crystal & space group & functional & remark & result \\
\hline
Ca2MgTe2S & Immm & PBEsol & without LO-TO splitting & highest zone-center phonon 241 cm-1 \\
Ag2BaMgSi & I-4m2 & r²SCAN & - & formation energy -0.18 eV/atom \\